Formula & Symmetry & System & Functional & Remark & Result \\
\hline
Pt$_{3}$SSe$_{5}$ & Cm & As on the Se site (As$_{\mathrm{Se}}$) (site 5 of 5), 1/15 substitution & DFT-LDA & doubtful: it includes the strain energy of another functional's geometry & substitution energy -0.1 eV \\
Ge$_{18}$SnC$_{5}$ & P31m & - & GGA-PBEsol & - & formation energy 0.5 eV per atom \\
ordered Sn$_{0.25}$Si$_{0.25}$Ge$_{0.5}$ & R3m & - & GGA-PBEsol & - & formation energy 0.1 eV per atom \\
zinc-blende silicon carbide & - & In on the Si site (In$_{\mathrm{Si}}$), 1/27 substitution & GGA-PBEsol & doubtful: the moment doesn't fit the electron count, so bands are partly filled on this k-mesh & net spin moment of the cell 0.778 μB; largest spin moment on one atom 0.062 μB \\